Calculated properties

According to optB86b-vdW, a bilayer of PtSSe (S-Pt-Se from the bottom) on PtS2 sliding from AbC AbC to AbC BcA stacking (sites lettered from the bottom, anions in capitals, strained to a common lattice) (remark: not checked against measurements; sensitive to the choice of valence shells) has a layer–layer binding energy Eb in the AbC AbC stacking of 26.91 meV Å⁻², a sliding barrier starting from the AbC AbC stacking configuration of 67.92 meV per unit cell, a sliding energy barrier per unit area, starting from AbC AbC stacking of 6.113 meV Å⁻², an energy barrier for sliding out of AbC BcA stacking of 6.48 meV per unit cell and an ideal interlayer shear strength for sliding from AbC AbC stacking of 1397 MPa. According to harmonic transition-state theory on RPBE//rev-vdW-DF2, the loss of one F atom from adsorbed RuF5 to the Ru(0001) surface, leaving RuF4* and F*, at a C2H5 precoverage of 4.9 per nm² (1.02 nm² surface supercell) (remark: the layer rearranges into a higher form than its reference, and a lower one may exist; the layer has a lower arrangement that the search missed; the search may have missed a lower arrangement of the layer; may be too fast, as any rise to the separated fragments isn't counted; further bonds break past the saddle) has a log10 of the forward rate coefficient in s⁻¹ at 200 °C of 11.6, a log10 of the forward rate coefficient in s⁻¹ at 300 °C of 11.9 and a log10 of the forward rate coefficient in s⁻¹ at 400 °C of 12.1. At the r2SCAN level, interstitial iridium in NbSi2 (P6_222, no. 180) shows a q_Bader(Ir) of -3.12 e, an Ir site moment, m(Ir) of 0 Bohr magnetons, an Ω_rel of 22.6 Å3, a shortest Ir-Si interatomic distance of 2.23 Å and a shortest Ir-Nb interatomic distance of 2.75 Å. At the binary-encounter-Bethe (BEB) theory on G0W0 levels//ωB97X-D3(BJ) level, gaseous Si2Cl6 (name: hexachlorodisilane (HCDS)) (remark: not checked against measurements) shows a Maxwell-averaged electron ionisation rate coefficient ⟨σv⟩ at Te = 2 eV of 3.6e-16 m³/s, a Maxwell-averaged electron ionisation rate coefficient ⟨σv⟩ at Te = 3 eV of 3.9e-15 m³/s, a Maxwell-averaged electron ionisation rate coefficient ⟨σv⟩ at Te = 5 eV of 3e-14 m³/s and a Maxwell-averaged electron ionisation rate coefficient ⟨σv⟩ at Te = 10 eV of 1.7e-13 m³/s. At the LAK on r2SCAN geometries level, a Ga atom (bonded to 4 O; 3.80 Å from the defect) at interstitial H (charge -1; as H on metal; nearest metals Ga at 1.7 Å, In at 1.9 Å, In at 2.4 Å, Ga at 2.9 Å and Ga at 3.4 Å) in amorphous indium gallium oxide with an atomic In:Ga ratio of 1:2 (remark: such values missed their lab check; a learned potential made the glass; usually not the lowest form at this charge) shows a ⁷¹Ga NMR quadrupolar coupling parameter C_Q of -16.1 MHz. According to rev-vdW-DF2, an ordered monolayer of the amine C8H19N (R-NH2 → RNH2*, R = octyl) on bare β-Mo2N(001) (5.54 molecules per nm², 1 per cell) (remark: r2SCAN+rVV10's magnetism here may be an artefact) has a number of tail bonds in the gauche conformation of 0 per cell, a mean number of adsorbate–substrate bonds of 1 per molecule and a N(molecule)–Mo(surface) bond length of 2.30 Å. According to LDA, Ga-substituted polar orthorhombic ZrO2 with Ga on 6.25% of cation sites and 1.56% of the O sites vacant to compensate it ((001) film, -1% biaxial strain, Zr30Ga2O63 SQS cell, homogeneous polarization switching with polar and spacer layers interchanged) (remark: not checked against measurements) has a ferroelectric switching energy barrier of 32.6 meV per formula unit, a relative energy of the reversed state (initial state = 0, dopants not redistributed) of 28.8 meV per formula unit and a half of the polarisation reversal 2P_s along the c-axis of 48.3 μC/cm2. At the r2SCAN+rVV10 level, the ligand transfer F* + Zn(CH3)2 → CH3* + ZnF(CH3), which hands CH3 to the added Al atom (originally bonded to 5 F) on α-AlF3(01-12) with one added AlF3 unit (1.92 nm² cell) (remark: this method missed its lab check on barriers) shows a reaction barrier with respect to the adsorbed reactant of 1.44 eV, a transition-state energy relative to the separated reactants of 0.37 eV and an ETS − E_products(ads) of 1.24 eV. According to r2SCAN molecular dynamics, one impact of a neutral 25 eV Ar atom on bare Si(111), with adatoms and rest atoms (2×2) (along the normal, straight-in line passing 1.28 Å from Si (z = −1.3 Å) and 1.35 Å from Si (z = −1.8 Å), z from the top, slab at 0 K, depth convention positive below the host's highest atom) (remark: one trajectory, not a mean) has an Ek(projectile) at t = 1.2 fs of 25.03 eV, an Ek(projectile) at t = 7.1 fs of 24.91 eV, an Ek(projectile) at t = 13 fs of 24.21 eV, an Ek(projectile) at t = 19.2 fs of 21.71 eV, an Ek(projectile) at t = 25.9 fs of 15.08 eV and an Ek(projectile) at t = 27.4 fs of 13.40 eV. At the HSE06 level, the oxygen vacancy with added NH near the interface of orthorhombic Hf0.5Zr0.5O2(100) on amorphous SiO2 (at a depth of 0.3 Å in orthorhombic Hf0.5Zr0.5O2, measured from interface 1) (remark: one site in one model; the passivant doesn't stay bonded at the defect; the defect moves or rebonds away from this site; includes a wider rearrangement of the stack; its depth differs with its charge; this method missed its lab check) shows a Fermi energy, from the orthorhombic Hf0.5Zr0.5O2 VBM, at which charge states +5 and +4 are equally stable of 1.53 eV and a Fermi energy, from the orthorhombic Hf0.5Zr0.5O2 VBM, at which charge states +4 and 0 are equally stable of 1.84 eV. At the r2SCAN molecular dynamics level, the recoil ejection of H2O from the surface of hydroxylated monoclinic HfO2(001), with 7.6 bridging OH per nm², then modified (added HCl: 5.7 per nm²) (kick along the outward normal to the group H2O as a whole, which has 1 O-Hf bond to the surface and whose O lies 1.14 Å below the highest atom, 1.06 nm² cell at 0 K, one trajectory after a recoil of 1.915 eV) (remark: may be off, as the trajectory didn't conserve energy well) shows a pull-back force on H2O at 11.8 fs of 1.22 eV/Å, a pull-back force on H2O at 26.8 fs of 0.81 eV/Å, a pull-back force on H2O at 43.3 fs of 0.43 eV/Å, a pull-back force on H2O at 64.3 fs of 0.30 eV/Å and a pull-back force on H2O at 89.8 fs of 0.22 eV/Å. At the PBEsol level, Zn impurity at the fcc Rh Σ9 (221)[1-10] symmetric tilt GB (1.15 solute atoms/nm²) (remark: the same calculation in r2SCAN missed its lab check) shows a most negative segregation energy among the sites, from the most stable site in bulk Rh (negative = attractive) of -0.12 eV.